Sn4OF6 in P212121
functional: HISS+SOC
calculated electronic band gap: 4.42 eV